Calculated properties

When ordered ZnSe0.4Te0.6 in R3m (-2.4% biaxial strain parallel to (0001)) is calculated with GGA-PBEsol, the mean atomic volume is 24.9 Å^3/atom.
We ran PET-MAD-S 1.6+D3(BJ) (machine-learned potential) on CdS in P63mc ((10-10) plane strained biaxially by +1.5%, remaining dimensions unchanged) and found that its strain-induced change in total energy is 4.617 meV atom⁻¹ and its mean in-plane normal stress in the tension-positive convention is 1.923 GPa.
We ran PBE+D3(BJ) on ordered GeS1.75Se0.25 in P3m1 (+1% biaxial strain parallel to (0001)) and found that its strain-induced change in total energy is 1.862 meV atom⁻¹ and its mean in-plane normal stress in the tension-positive convention is 1.476 GPa.
When BaCaZr2O6 in P4/mmm is calculated with DFT-LDA, the ΔHf is -3.59 eV/atom.
We ran LAK on CaMg2Sb2 in P-3m1 and found that its calculated Eg (direct) is 1.987 eV.
When CrB-type HfAl (at 5 GPa) is calculated with GGA-PBE, the mean atomic volume is 18.3 Å^3/atom.
We ran GGA-PBE on Zr2W3Ti3Si8 in Pmm2 (under uniaxial strain of +1.5% in the [001] direction) and found that its longest center-to-vertex distance in the Si coordination polyhedron is 3.123 angstrom.
We ran DFT-LDA on 4H-GaSe (remark: doubtful: it includes the strain energy of another functional's geometry) and found that its total energy with respect to the P-6m2 structure is 0.21 meV atom⁻¹.
When β-Sn3N4 in P63/m is calculated with PET-OMAD-S (machine-learned potential), the frequency of the lowest Γ-point optical mode (negative values denote imaginary frequencies) is -267.3 1/cm.
We ran TPSS on TaZrN2 in P4/mmm and found that its DOS near EF (about ±0.2 eV) is 0.398 states/eV per atom.
We ran MACE-MPA-0 (machine-learned potential) on TaSiC2 in P63mc and found that its G_VRH is 49.43 GPa, its polycrystalline Young's modulus (Hill) is 134.8 GPa, its elastic stiffness coefficient c11 is 244.8 GPa, its elastic stiffness coefficient c12 is 108.2 GPa, its elastic stiffness coefficient c13 is 139.3 GPa and its elastic stiffness coefficient c33 is 225.3 GPa.
When W3MoSe3Te5 in Pm is calculated with DFT-LDA, the DOS near EF (about ±0.4 eV) is 0.293 states/eV per atom.